Relaxed structures from a DFT study of the reaction Zr-O-H* + Ti(OMe)4 → Zr-O-Ti(OMe)3* + MeOH (next cycle's ligand exchange; following O-H* + ZrCl4 → O-ZrCl3* + HCl and then O-ZrCl3* + H2O → O-ZrCl2(OH)* + HCl and then O-ZrCl2(OH)* + H2O → O-ZrCl(OH)2* + HCl and then O-ZrCl(OH)2* + H2O → O-Zr(OH)3* + HCl; the grafted Zr is bonded to one O and one OH of the surface) on α-cristobalite SiO2(101) with 4.9 single silanols per nm²

They can include metastable forms, forms that only their symmetry keeps from distorting, and reference structures, such as a clean host or a free molecule. Many lattices were held, and may come from another functional. Learned potentials proposed many of the starting structures, and made any amorphous part.

A slab (4 C, 30 H, 71 O, 32 Si, 1 Ti and 1 Zr atoms), relaxed in r2SCAN+rVV10 with the first 40 atoms held:
139
Lattice="12.8567 0 0 -2.0524 12.6918 0 0 0 27.5" pbc="T T F"
H 7.08 2.814 6
H 3.353 5.987 6
H -0.375 9.16 6
H 8.755 12.333 6
H 1.73 0.184 6.474
H 10.859 3.357 6.474
H 7.132 6.53 6.474
H 3.405 9.703 6.474
O 5.86 1.102 7.332
O 2.133 4.275 7.332
O 11.262 7.448 7.332
O 7.535 10.621 7.332
Si 6.589 2.542 7.355
Si 2.862 5.715 7.355
Si -0.866 8.888 7.355
Si 8.264 12.061 7.355
Si 2.254 0.294 7.843
O 9.266 0.518 7.774
Si 11.383 3.467 7.843
O 5.539 3.691 7.774
Si 7.656 6.64 7.843
O 1.812 6.864 7.774
Si 3.929 9.813 7.843
O 10.942 10.037 7.774
O 0 2.816 7.898
O 9.129 5.989 7.898
O 5.402 9.162 7.898
O 1.675 12.335 7.898
Si 5.232 0.017 8.345
O 2.383 1.84 8.29
Si 1.505 3.19 8.345
O 11.512 5.013 8.29
Si 10.634 6.363 8.345
O 7.785 8.186 8.29
Si 6.907 9.536 8.345
O 4.058 11.358 8.29
O 7.806 2.577 8.414
O 4.078 5.75 8.414
O 0.351 8.923 8.414
O 9.48 12.096 8.414
Si 9.11 1.721 8.849
Si 1.65 8.062 8.848
O 10.408 2.679 8.866
Si 5.376 4.891 8.852
O 6.679 5.848 8.866
O 2.952 9.021 8.867
Si 10.783 11.238 8.854
O -0.774 12.197 8.865
O 5.231 0.68 9.817
O 1.53 3.854 9.811
O 10.647 7.004 9.827
O 6.9 10.175 9.83
O 8.957 1.13 10.349
O 5.179 4.3 10.343
O 1.45 7.446 10.327
O 10.616 10.661 10.355
O 0.093 2.204 11.25
Si 4.574 0.466 11.274
Si 0.866 3.629 11.256
O 9.179 5.416 11.311
Si 9.994 6.814 11.288
O 5.464 8.568 11.338
Si 6.275 9.967 11.301
O 1.766 11.729 11.28
O 3.562 1.669 11.636
O -0.161 4.831 11.584
O 9.009 8.053 11.607
O 5.273 11.192 11.655
Si 1.961 7.673 11.845
Si 9.457 1.399 11.867
Si 5.683 4.52 11.867
Si -1.727 10.888 11.878
O 7.146 3.875 12.087
O 3.425 7.034 12.077
O -0.264 10.258 12.125
O 10.914 0.775 12.171
O 9.567 2.972 12.189
O 5.828 6.091 12.211
O 2.114 9.245 12.161
O -1.605 12.462 12.223
O 5.777 0.521 12.362
Si 12.472 1.143 12.383
O 2.03 3.677 12.374
Si 8.673 4.308 12.381
O 11.172 6.822 12.399
Si 4.96 7.438 12.393
O 7.466 10.015 12.392
Si 1.294 10.624 12.378
Si -0.37 5.947 12.744
Si 5.048 12.38 12.726
O 8.393 0.648 12.837
Si 3.333 2.806 12.781
O 0.91 6.937 12.835
Si 8.795 9.164 12.772
O 4.637 3.771 12.851
O 10.075 10.15 12.859
O 1.642 11.172 13.843
O -0.128 1.79 13.858
O 8.791 4.865 13.899
O 5.237 7.936 13.91
H 0.8 1.804 14.149
O 2.938 2.168 14.209
O -0.686 5.222 14.167
H 9.663 5.155 14.195
O 8.594 8.484 14.229
O 4.733 11.766 14.218
H -0.364 4.32 14.283
H 4.714 8.649 14.332
H 7.689 8.205 14.419
H 3.608 1.643 14.722
H 5.483 11.258 14.663
H 7.778 11.888 14.691
O 4.783 0.793 15.528
H 5.562 1.353 15.469
Zr 2.715 11.468 15.491
O 3.86 9.622 15.574
O 6.521 10.533 15.609
H 8.586 10.585 15.591
C 7.743 11.278 15.599
H 3.337 8.892 15.929
H 4.944 6.783 16.182
H 7.801 11.928 16.477
H 0.373 10.731 16.62
O 1.294 10.973 16.73
Ti 5.435 10.066 17.027
H 6.39 6.603 17.193
C 5.357 6.965 17.18
O 4.135 11.52 17.212
O 5.325 8.337 17.491
H 4.777 6.408 17.923
H 7.094 0.52 18.012
H 5.314 0.454 18.13
C 4.181 12.559 18.189
O 6.428 10.645 18.408
H 4.27 12.125 19.187
C 6.981 10.161 19.602
H 8.068 10.297 19.586
H 6.755 9.095 19.724
H 6.575 10.715 20.456

A slab (4 C, 30 H, 71 O, 32 Si, 1 Ti and 1 Zr atoms), relaxed in r2SCAN+rVV10 with the first 40 atoms held:
139
Lattice="12.8567 0 0 -2.0524 12.6918 0 0 0 27.5" pbc="T T F"
H 7.08 2.814 6
H 3.353 5.987 6
H -0.375 9.16 6
H 8.755 12.333 6
H 1.73 0.184 6.474
H 10.859 3.357 6.474
H 7.132 6.53 6.474
H 3.405 9.703 6.474
O 5.86 1.102 7.332
O 2.133 4.275 7.332
O 11.262 7.448 7.332
O 7.535 10.621 7.332
Si 6.589 2.542 7.355
Si 2.862 5.715 7.355
Si -0.866 8.888 7.355
Si 8.264 12.061 7.355
Si 2.254 0.294 7.843
O 9.266 0.518 7.774
Si 11.383 3.467 7.843
O 5.539 3.691 7.774
Si 7.656 6.64 7.843
O 1.812 6.864 7.774
Si 3.929 9.813 7.843
O 10.942 10.037 7.774
O 0 2.816 7.898
O 9.129 5.989 7.898
O 5.402 9.162 7.898
O 1.675 12.335 7.898
Si 5.232 0.017 8.345
O 2.383 1.84 8.29
Si 1.505 3.19 8.345
O 11.512 5.013 8.29
Si 10.634 6.363 8.345
O 7.785 8.186 8.29
Si 6.907 9.536 8.345
O 4.058 11.358 8.29
O 7.806 2.577 8.414
O 4.078 5.75 8.414
O 0.351 8.923 8.414
O 9.48 12.096 8.414
Si 9.11 1.721 8.848
Si 1.643 8.063 8.843
O 10.407 2.681 8.866
Si 5.377 4.891 8.854
O 6.678 5.851 8.867
O 2.955 9.012 8.87
Si 10.786 11.237 8.855
O -0.774 12.199 8.865
O 5.236 0.653 9.829
O 1.558 3.855 9.81
O 10.612 7.015 9.83
O 6.922 10.164 9.828
O 8.964 1.122 10.343
O 1.368 7.457 10.311
O 5.201 4.306 10.351
O 10.641 10.653 10.355
O 0.148 2.162 11.211
Si 4.615 0.423 11.301
Si 0.907 3.591 11.255
O 9.215 5.397 11.329
Si 10.017 6.803 11.318
Si 6.308 9.96 11.3
O 1.842 11.671 11.341
O 5.522 8.547 11.363
O -0.141 4.769 11.595
O 5.288 11.177 11.619
O 3.591 1.614 11.662
O 9.031 8.007 11.748
Si 1.955 7.623 11.804
Si 9.498 1.376 11.852
Si 5.705 4.501 11.88
O 3.43 6.963 11.852
Si -1.679 10.873 11.874
O 10.961 0.754 12.123
O 7.176 3.874 12.1
O -0.222 10.227 12.118
O 9.598 2.946 12.186
O 2.146 9.174 12.195
O -1.545 12.446 12.22
O 5.828 6.072 12.258
Si 4.91 7.393 12.322
O 5.835 0.509 12.372
Si 12.517 1.118 12.355
O 2.064 3.626 12.381
Si 8.71 4.283 12.393
O 11.234 6.8 12.384
O 7.503 10.056 12.378
Si 1.337 10.564 12.426
Si -0.337 5.894 12.746
Si 5.103 12.353 12.71
O 8.453 0.612 12.831
Si 3.368 2.759 12.8
O 0.969 6.85 12.83
Si 8.81 9.198 12.827
O 4.669 3.731 12.854
O 10.111 10.161 12.857
O -0.103 1.79 13.823
O 8.852 4.822 13.917
O 4.924 7.893 13.87
O 1.665 11.075 13.907
H 0.818 1.783 14.136
O 2.995 2.127 14.235
H 9.745 5.044 14.212
O -0.683 5.178 14.167
H 4.289 8.546 14.25
O 4.821 11.701 14.19
H -0.355 4.278 14.289
O 8.508 8.626 14.313
H 5.566 11.188 14.595
H 3.674 1.588 14.728
H 7.807 9.117 14.782
H 5.68 1.224 15.277
H 5.573 7.532 15.33
O 4.886 0.716 15.467
Zr 2.778 11.377 15.542
O 3.799 9.528 15.629
H 8.554 11.178 15.645
O 6.662 10.354 15.684
H 7.222 12.356 15.703
C 7.569 11.384 16.074
H 7.766 7.176 16.179
O 5.756 7.727 16.287
H 6.635 5.903 16.72
Ti 5.203 9.715 16.706
C 6.874 6.967 16.775
O 1.441 11.136 16.93
H 0.502 10.972 17.013
O 4.451 11.487 17.017
H 7.666 11.436 17.165
H 7.271 0.629 17.575
H 7.029 7.26 17.812
C 4.7 12.461 18.012
H 5.807 0.113 18.44
O 5.421 9.39 18.476
H 5.324 12.034 18.805
H 4.161 8.153 19.549
C 4.629 9.141 19.611
H 3.838 9.895 19.706
H 5.258 9.177 20.507

A slab (4 C, 30 H, 71 O, 32 Si, 1 Ti and 1 Zr atoms), relaxed in r2SCAN+rVV10 with the first 40 atoms held:
139
Lattice="12.8567 0 0 -2.0524 12.6918 0 0 0 27.5" pbc="T T F"
H 7.08 2.814 6
H 3.353 5.987 6
H -0.375 9.16 6
H 8.755 12.333 6
H 1.73 0.184 6.474
H 10.859 3.357 6.474
H 7.132 6.53 6.474
H 3.405 9.703 6.474
O 5.86 1.102 7.332
O 2.133 4.275 7.332
O 11.262 7.448 7.332
O 7.535 10.621 7.332
Si 6.589 2.542 7.355
Si 2.862 5.715 7.355
Si -0.866 8.888 7.355
Si 8.264 12.061 7.355
Si 2.254 0.294 7.843
O 9.266 0.518 7.774
Si 11.383 3.467 7.843
O 5.539 3.691 7.774
Si 7.656 6.64 7.843
O 1.812 6.864 7.774
Si 3.929 9.813 7.843
O 10.942 10.037 7.774
O 0 2.816 7.898
O 9.129 5.989 7.898
O 5.402 9.162 7.898
O 1.675 12.335 7.898
Si 5.232 0.017 8.345
O 2.383 1.84 8.29
Si 1.505 3.19 8.345
O 11.512 5.013 8.29
Si 10.634 6.363 8.345
O 7.785 8.186 8.29
Si 6.907 9.536 8.345
O 4.058 11.358 8.29
O 7.806 2.577 8.414
O 4.078 5.75 8.414
O 0.351 8.923 8.414
O 9.48 12.096 8.414
Si 9.107 1.723 8.849
Si 5.377 4.893 8.846
O 10.41 2.677 8.867
O 6.682 5.846 8.867
Si 1.653 8.061 8.854
O 2.952 9.022 8.866
Si 10.781 11.237 8.861
O -0.776 12.197 8.865
O 5.235 0.677 9.819
O 1.533 3.83 9.822
O 10.674 7 9.824
O 6.883 10.187 9.824
O 5.173 4.302 10.335
O 1.486 7.435 10.335
O 8.916 1.175 10.358
O 10.599 10.679 10.371
O 1.73 11.708 11.226
Si 4.57 0.426 11.267
O 0.067 2.196 11.275
Si 0.865 3.608 11.264
O 9.194 5.38 11.268
Si 10.006 6.786 11.27
O 5.495 8.516 11.295
Si 6.257 9.942 11.292
O 3.557 1.637 11.631
O -0.144 4.825 11.582
O 9.004 8.01 11.577
O 5.221 11.126 11.677
Si 9.407 1.382 11.885
Si 5.694 4.516 11.85
Si 1.981 7.678 11.861
Si 11.094 10.868 11.908
O 10.871 0.748 12.119
O 7.157 3.865 12.058
O 3.447 7.059 12.139
O -0.29 10.261 12.138
O 5.847 6.074 12.224
O 2.084 9.252 12.158
O 9.543 2.943 12.305
O -1.672 12.437 12.303
O 5.751 0.452 12.371
Si 12.418 1.127 12.389
O 2.03 3.631 12.387
Si 8.68 4.306 12.369
O 11.164 6.785 12.401
Si 4.999 7.443 12.416
O 7.466 10.003 12.362
Si 1.272 10.637 12.37
Si 3.363 2.792 12.748
Si -0.356 5.937 12.746
Si 8.758 9.111 12.747
O 8.349 0.606 12.83
O 4.652 3.755 12.83
O 0.926 6.915 12.834
Si 5.02 12.307 12.762
O 10.056 10.07 12.869
O 1.629 11.241 13.805
O -0.136 1.743 13.874
O 8.911 4.927 13.863
O 5.352 7.992 13.89
H -0.372 2.666 14.034
H 8.655 5.848 14.01
O 8.442 8.324 14.14
O 3.15 2.16 14.243
O -0.585 5.161 14.165
H 7.489 8.29 14.334
O 4.791 11.683 14.262
H 2.246 1.858 14.415
H 4.682 8.535 14.414
H 11.356 5.169 14.47
H 5.339 12.181 14.941
H 6.607 4.304 15.132
H 9.782 0.991 15.193
H 4.244 1.16 15.221
H 8.689 2.399 15.247
O 3.559 9.231 15.268
Zr 2.688 11.067 15.51
H 4.892 4.083 15.551
H 3.077 8.495 15.661
O 4.723 0.519 15.783
C 9.023 1.508 15.79
C 5.915 4.037 15.938
O 7.944 0.624 16.038
O 6.197 2.751 16.408
H 9.48 1.821 16.736
H 0.319 10.269 16.651
O 1.254 10.47 16.66
Ti 6.306 1.027 16.847
H 6.024 4.764 16.751
O 4.067 11.677 17.015
H 5.995 10.985 17.306
H 4.693 9.867 17.79
C 5.002 10.916 17.763
O 6.383 1.192 18.651
H 5.052 11.309 18.783
H 7.346 2.911 19.293
H 5.568 2.963 19.346
C 6.444 2.32 19.49
H 6.465 1.991 20.534

A slab (4 C, 30 H, 71 O, 32 Si, 1 Ti and 1 Zr atoms), relaxed in r2SCAN+rVV10 with the first 40 atoms held:
139
Lattice="12.8567 0 0 -2.0524 12.6918 0 0 0 27.5" pbc="T T F"
H 7.08 2.814 6
H 3.353 5.987 6
H -0.375 9.16 6
H 8.755 12.333 6
H 1.73 0.184 6.474
H 10.859 3.357 6.474
H 7.132 6.53 6.474
H 3.405 9.703 6.474
O 5.86 1.102 7.332
O 2.133 4.275 7.332
O 11.262 7.448 7.332
O 7.535 10.621 7.332
Si 6.589 2.542 7.355
Si 2.862 5.715 7.355
Si -0.866 8.888 7.355
Si 8.264 12.061 7.355
Si 2.254 0.294 7.843
O 9.266 0.518 7.774
Si 11.383 3.467 7.843
O 5.539 3.691 7.774
Si 7.656 6.64 7.843
O 1.812 6.864 7.774
Si 3.929 9.813 7.843
O 10.942 10.037 7.774
O 0 2.816 7.898
O 9.129 5.989 7.898
O 5.402 9.162 7.898
O 1.675 12.335 7.898
Si 5.232 0.017 8.345
O 2.383 1.84 8.29
Si 1.505 3.19 8.345
O 11.512 5.013 8.29
Si 10.634 6.363 8.345
O 7.785 8.186 8.29
Si 6.907 9.536 8.345
O 4.058 11.358 8.29
O 7.806 2.577 8.414
O 4.078 5.75 8.414
O 0.351 8.923 8.414
O 9.48 12.096 8.414
Si 9.107 1.723 8.849
Si 5.377 4.893 8.846
O 10.41 2.676 8.867
O 6.682 5.846 8.867
Si 1.653 8.061 8.853
O 2.952 9.023 8.866
Si 10.781 11.237 8.861
O -0.776 12.196 8.866
O 5.236 0.678 9.818
O 1.534 3.827 9.824
O 10.673 7 9.825
O 6.883 10.189 9.824
O 5.173 4.301 10.335
O 1.487 7.434 10.334
O 8.916 1.171 10.356
O 10.597 10.679 10.37
O 1.734 11.703 11.22
Si 4.572 0.422 11.265
O 0.069 2.191 11.276
Si 0.868 3.603 11.267
O 9.201 5.373 11.267
Si 10.008 6.781 11.271
O 5.503 8.508 11.29
Si 6.26 9.936 11.291
O 3.557 1.63 11.632
O -0.14 4.82 11.587
O 9.004 8.002 11.583
O 5.218 11.115 11.683
Si 5.697 4.511 11.849
Si 9.409 1.374 11.883
Si 1.984 7.675 11.86
Si 11.095 10.864 11.906
O 10.873 0.74 12.115
O 7.161 3.86 12.053
O 3.452 7.057 12.136
O -0.288 10.256 12.128
O 5.85 6.069 12.226
O 2.087 9.25 12.158
O 9.545 2.935 12.304
O -1.669 12.432 12.304
O 5.753 0.447 12.369
Si 12.419 1.121 12.389
O 2.033 3.623 12.39
Si 8.684 4.299 12.366
O 11.169 6.782 12.4
Si 5.003 7.439 12.413
O 7.47 10 12.36
Si 1.272 10.634 12.362
Si -0.352 5.934 12.748
Si 8.761 9.107 12.749
O 8.352 0.596 12.827
Si 3.367 2.785 12.751
O 4.656 3.748 12.828
O 0.93 6.912 12.834
Si 5.02 12.3 12.764
O 10.06 10.065 12.869
O 1.625 11.241 13.798
O -0.139 1.735 13.875
O 8.917 4.916 13.862
O 5.358 7.992 13.885
H -0.375 2.659 14.037
H 8.648 5.833 14.017
O 8.442 8.329 14.146
O 3.16 2.152 14.247
O -0.58 5.164 14.169
H 7.489 8.286 14.334
O 4.789 11.685 14.267
H 2.256 1.852 14.421
H 4.684 8.532 14.408
H 11.361 5.171 14.475
H 5.324 12.204 14.947
H 6.613 4.232 15.087
H 9.768 0.983 15.211
H 4.254 1.159 15.243
H 8.644 2.369 15.195
O 3.557 9.225 15.259
H 4.904 4.071 15.548
Zr 2.688 11.059 15.498
H 3.093 8.49 15.672
O 4.731 0.51 15.799
C 8.989 1.506 15.776
C 5.933 4.013 15.918
O 7.925 0.608 16.042
O 6.191 2.741 16.433
H 9.42 1.866 16.717
H 6.077 4.767 16.7
H 0.326 10.268 16.668
O 1.26 10.477 16.665
H 5.833 10.565 16.784
Ti 6.295 1.017 16.871
O 4.075 11.644 17.01
C 5.12 10.859 17.562
H 4.704 9.955 18.018
H 5.656 11.432 18.325
O 6.393 1.118 18.673
H 3.435 12.138 19.499
C 5.975 0.384 19.793
H 6.839 0.149 20.426
H 5.267 0.976 20.383

A slab (4 C, 30 H, 71 O, 32 Si, 1 Ti and 1 Zr atoms), relaxed in r2SCAN+rVV10 with the first 40 atoms held:
139
Lattice="12.8567 0 0 -2.0524 12.6918 0 0 0 27.5" pbc="T T F"
H 7.08 2.814 6
H 3.353 5.987 6
H -0.375 9.16 6
H 8.755 12.333 6
H 1.73 0.184 6.474
H 10.859 3.357 6.474
H 7.132 6.53 6.474
H 3.405 9.703 6.474
O 5.86 1.102 7.332
O 2.133 4.275 7.332
O 11.262 7.448 7.332
O 7.535 10.621 7.332
Si 6.589 2.542 7.355
Si 2.862 5.715 7.355
Si -0.866 8.888 7.355
Si 8.264 12.061 7.355
Si 2.254 0.294 7.843
O 9.266 0.518 7.774
Si 11.383 3.467 7.843
O 5.539 3.691 7.774
Si 7.656 6.64 7.843
O 1.812 6.864 7.774
Si 3.929 9.813 7.843
O 10.942 10.037 7.774
O 0 2.816 7.898
O 9.129 5.989 7.898
O 5.402 9.162 7.898
O 1.675 12.335 7.898
Si 5.232 0.017 8.345
O 2.383 1.84 8.29
Si 1.505 3.19 8.345
O 11.512 5.013 8.29
Si 10.634 6.363 8.345
O 7.785 8.186 8.29
Si 6.907 9.536 8.345
O 4.058 11.358 8.29
O 7.806 2.577 8.414
O 4.078 5.75 8.414
O 0.351 8.923 8.414
O 9.48 12.096 8.414
Si 9.11 1.721 8.848
Si 1.645 8.063 8.844
O 10.407 2.681 8.865
Si 5.377 4.891 8.852
O 6.678 5.85 8.867
O 2.955 9.013 8.869
Si 10.786 11.237 8.858
O -0.775 12.201 8.863
O 5.221 0.651 9.829
O 1.548 3.856 9.81
O 10.61 7.013 9.83
O 6.932 10.187 9.817
O 8.962 1.13 10.347
O 5.191 4.299 10.344
O 1.387 7.454 10.314
O 10.659 10.652 10.362
O 0.123 2.187 11.227
Si 4.594 0.445 11.301
Si 0.89 3.612 11.255
O 9.215 5.4 11.343
Si 10.013 6.809 11.317
O 5.533 8.546 11.3
Si 6.299 9.972 11.278
O 1.802 11.705 11.372
O -0.149 4.801 11.586
O 5.269 11.182 11.594
O 3.587 1.653 11.653
O 9.019 8.016 11.731
Si 1.958 7.645 11.812
Si 9.483 1.379 11.861
Si 5.701 4.506 11.868
O 3.436 6.994 11.892
Si -1.69 10.886 11.891
O 10.945 0.759 12.14
O 7.167 3.869 12.09
O 9.582 2.948 12.206
O 5.844 6.082 12.216
O 2.13 9.201 12.179
O -0.236 10.253 12.188
O -1.563 12.463 12.216
Si 4.936 7.412 12.289
O 5.823 0.528 12.362
Si 12.5 1.134 12.366
O 2.049 3.655 12.379
Si 8.695 4.288 12.401
O 11.227 6.824 12.386
O 7.481 10.059 12.372
Si 1.332 10.585 12.463
Si -0.341 5.918 12.745
Si 5.08 12.351 12.693
O 8.433 0.604 12.828
Si 3.355 2.791 12.795
O 0.966 6.874 12.833
Si 8.79 9.198 12.815
O 4.656 3.763 12.855
O 10.078 10.18 12.857
O -0.119 1.793 13.839
O 4.908 7.992 13.813
O 8.802 4.832 13.925
O 1.713 11.07 13.941
H 0.801 1.787 14.152
O 2.981 2.156 14.228
H 9.679 5.088 14.238
O -0.687 5.201 14.164
O 4.781 11.688 14.164
H -0.348 4.308 14.3
H 5.712 7.955 14.35
O 8.47 8.576 14.277
H 5.545 11.207 14.581
H 3.675 1.642 14.725
H 7.933 9.155 14.848
H 8.133 11.883 14.887
H 3.847 8.904 14.99
H 5.711 1.285 15.089
O 4.942 0.809 15.415
O 6.748 10.525 15.58
Zr 2.805 11.484 15.577
H 6.968 6.387 15.671
O 3.764 9.54 15.727
C 7.523 11.706 15.779
H 6.871 12.572 15.935
H 5.222 6.162 15.976
C 6.139 6.633 16.347
O 5.977 8.028 16.41
H 8.182 11.589 16.646
Ti 5.478 9.732 16.723
O 1.448 11.358 16.939
O 4.489 11.478 16.978
H 0.538 11.232 17.199
H 6.366 6.231 17.339
H 6.152 0.63 17.814
C 4.649 12.404 18.044
H 5.707 12.641 18.19
O 5.919 9.822 18.476
H 4.261 11.975 18.973
H 6.469 7.91 19.063
H 7.676 9.185 19.344
C 6.604 8.958 19.352
H 6.225 9.096 20.369

A slab (4 C, 30 H, 71 O, 32 Si, 1 Ti and 1 Zr atoms), relaxed in r2SCAN+rVV10 with the first 40 atoms held:
139
Lattice="12.8567 0 0 -2.0524 12.6918 0 0 0 27.5" pbc="T T F"
H 7.08 2.814 6
H 3.353 5.987 6
H -0.375 9.16 6
H 8.755 12.333 6
H 1.73 0.184 6.474
H 10.859 3.357 6.474
H 7.132 6.53 6.474
H 3.405 9.703 6.474
O 5.86 1.102 7.332
O 2.133 4.275 7.332
O 11.262 7.448 7.332
O 7.535 10.621 7.332
Si 6.589 2.542 7.355
Si 2.862 5.715 7.355
Si -0.866 8.888 7.355
Si 8.264 12.061 7.355
Si 2.254 0.294 7.843
O 9.266 0.518 7.774
Si 11.383 3.467 7.843
O 5.539 3.691 7.774
Si 7.656 6.64 7.843
O 1.812 6.864 7.774
Si 3.929 9.813 7.843
O 10.942 10.037 7.774
O 0 2.816 7.898
O 9.129 5.989 7.898
O 5.402 9.162 7.898
O 1.675 12.335 7.898
Si 5.232 0.017 8.345
O 2.383 1.84 8.29
Si 1.505 3.19 8.345
O 11.512 5.013 8.29
Si 10.634 6.363 8.345
O 7.785 8.186 8.29
Si 6.907 9.536 8.345
O 4.058 11.358 8.29
O 7.806 2.577 8.414
O 4.078 5.75 8.414
O 0.351 8.923 8.414
O 9.48 12.096 8.414
Si 1.647 8.064 8.849
Si 9.109 1.721 8.855
O 10.409 2.678 8.866
Si 5.378 4.893 8.854
O 6.68 5.849 8.866
O 2.954 9.016 8.868
Si 10.782 11.237 8.853
O -0.775 12.195 8.867
O 5.219 0.668 9.822
O 1.526 3.847 9.814
O 10.684 7.01 9.817
O 6.912 10.164 9.84
O 1.419 7.462 10.329
O 10.59 10.654 10.347
O 8.948 1.154 10.364
O 5.194 4.321 10.356
O 0.111 2.158 11.24
O 9.199 5.348 11.202
Si 9.995 6.759 11.244
Si 4.57 0.435 11.283
Si 0.864 3.593 11.256
O 5.465 8.527 11.295
Si 6.278 9.929 11.305
O 1.767 11.693 11.283
O -0.184 4.78 11.585
O 8.977 7.971 11.552
O 3.558 1.638 11.653
O 5.285 11.147 11.687
Si 9.437 1.384 11.895
Si 5.669 4.533 11.891
Si 1.918 7.664 11.854
Si 11.097 10.851 11.876
O 3.384 7.011 12.046
O 7.147 3.928 12.137
O -0.292 10.225 12.095
O 10.903 0.777 12.176
O 2.076 9.223 12.222
O 9.536 2.953 12.267
O 5.787 6.101 12.271
O -1.645 12.417 12.253
O 5.786 0.492 12.355
Si 12.467 1.12 12.389
O 2.027 3.656 12.371
Si 8.691 4.324 12.357
O 11.136 6.769 12.391
Si 4.901 7.447 12.366
O 7.446 9.909 12.428
Si 1.255 10.614 12.395
Si -0.4 5.9 12.738
Si 8.789 9.052 12.746
Si 3.328 2.784 12.79
O 0.876 6.891 12.827
O 10.036 10.081 12.831
Si 5.037 12.333 12.76
O 8.383 0.608 12.852
O 4.633 3.75 12.851
O 8.914 5.045 13.808
O -0.12 1.79 13.851
O 4.939 8.081 13.865
O 1.539 11.207 13.85
H 0.807 1.79 14.147
H 9.824 5.021 14.141
H 8.659 7.315 14.148
O 2.938 2.167 14.226
O -0.752 5.176 14.156
O 8.573 8.279 14.156
H 5.738 8.51 14.215
O 4.673 11.738 14.239
H -0.356 4.312 14.321
H 3.645 1.69 14.749
H 5.316 11.095 14.679
H 3.603 9.054 14.846
H 7.756 11.215 14.822
H 5.671 1.301 15.125
O 4.868 0.882 15.448
Zr 2.544 11.567 15.54
O 3.408 9.631 15.605
O 6.183 10.107 15.562
C 7.459 10.725 15.756
H 8.202 9.967 16.009
H 4.566 6.184 16.05
H 3.081 7.14 16.28
H 7.409 11.476 16.551
C 4.011 6.809 16.757
H 0.098 11.438 16.796
O 1.05 11.533 16.774
Ti 4.974 9.691 16.944
O 4.796 7.911 17.132
O 3.962 11.364 17.214
H 3.762 6.213 17.642
H 6.168 0.62 17.878
C 4.025 12.301 18.286
O 5.953 9.947 18.44
H 4.887 12.078 18.919
H 3.104 12.242 18.875
H 6.106 8.137 19.411
C 6.402 9.187 19.53
H 7.494 9.245 19.592
H 5.982 9.578 20.463

A slab (18 H, 67 O, 32 Si and 1 Zr atoms), relaxed in r2SCAN+rVV10 with the first 40 atoms held:
118
Lattice="12.8567 0 0 -2.0524 12.6918 0 0 0 27.5" pbc="T T F"
H 7.08 2.814 6
H 3.353 5.987 6
H -0.375 9.16 6
H 8.755 12.333 6
H 1.73 0.184 6.474
H 10.859 3.357 6.474
H 7.132 6.53 6.474
H 3.405 9.703 6.474
O 5.86 1.102 7.332
O 2.133 4.275 7.332
O 11.262 7.448 7.332
O 7.535 10.621 7.332
Si 6.589 2.542 7.355
Si 2.862 5.715 7.355
Si -0.866 8.888 7.355
Si 8.264 12.061 7.355
Si 2.254 0.294 7.843
O 9.266 0.518 7.774
Si 11.383 3.467 7.843
O 5.539 3.691 7.774
Si 7.656 6.64 7.843
O 1.812 6.864 7.774
Si 3.929 9.813 7.843
O 10.942 10.037 7.774
O 0 2.816 7.898
O 9.129 5.989 7.898
O 5.402 9.162 7.898
O 1.675 12.335 7.898
Si 5.232 0.017 8.345
O 2.383 1.84 8.29
Si 1.505 3.19 8.345
O 11.512 5.013 8.29
Si 10.634 6.363 8.345
O 7.785 8.186 8.29
Si 6.907 9.536 8.345
O 4.058 11.358 8.29
O 7.806 2.577 8.414
O 4.078 5.75 8.414
O 0.351 8.923 8.414
O 9.48 12.096 8.414
Si 9.109 1.721 8.851
O 10.408 2.679 8.866
Si 5.378 4.892 8.852
O 6.679 5.851 8.865
Si 1.651 8.063 8.852
O 2.953 9.022 8.866
Si 10.778 11.237 8.853
O -0.774 12.191 8.867
O 5.224 0.662 9.824
O 1.531 3.838 9.821
O 10.667 7.018 9.817
O 6.904 10.176 9.831
O 5.2 4.306 10.348
O 1.472 7.454 10.338
O 10.558 10.66 10.345
O 8.943 1.146 10.354
O 0.112 2.163 11.25
O 9.186 5.37 11.215
Si 4.563 0.454 11.281
Si 0.875 3.594 11.27
Si 9.986 6.778 11.253
O 5.446 8.556 11.299
Si 6.258 9.956 11.288
O 1.739 11.725 11.299
O 3.566 1.67 11.633
O -0.162 4.793 11.596
O 8.971 7.99 11.581
O 5.263 11.179 11.653
Si 9.445 1.393 11.876
Si 5.683 4.533 11.878
Si 1.936 7.688 11.873
Si 11.074 10.853 11.871
O -0.318 10.209 12.05
O 7.156 3.922 12.133
O 10.903 0.769 12.15
O 9.558 2.963 12.227
O 5.81 6.109 12.217
O 3.405 7.072 12.156
O 2.068 9.258 12.198
O -1.645 12.415 12.25
O 5.772 0.512 12.363
Si 12.462 1.117 12.389
O 2.029 3.644 12.399
Si 8.699 4.323 12.358
O 11.138 6.782 12.388
Si 4.948 7.46 12.389
O 7.432 9.974 12.402
Si 1.212 10.622 12.376
Si -0.393 5.92 12.739
Si 8.749 9.097 12.745
Si 5.04 12.366 12.726
O 8.377 0.64 12.836
Si 3.349 2.79 12.798
O 4.638 3.777 12.847
O 0.876 6.92 12.827
O 10.027 10.081 12.842
O 8.932 5.003 13.823
O -0.15 1.782 13.854
O 5.18 8.069 13.892
O 1.433 11.188 13.855
O 8.381 8.357 14.15
H 0.759 1.743 14.192
O 3.006 2.138 14.229
H 9.842 4.96 14.155
O -0.753 5.212 14.162
H 6.104 8.073 14.188
O 4.69 11.741 14.208
H 8.776 7.492 14.314
H -0.308 4.384 14.376
H 5.113 10.923 14.505
H 3.691 1.643 14.749
H 4.066 9.065 15.283
H 5.686 1.228 15.535
Zr 2.552 11.405 15.468
O 4.877 0.712 15.577
O 3.706 9.842 15.73
O 1.316 11.183 16.945
H 1.11 10.479 17.562
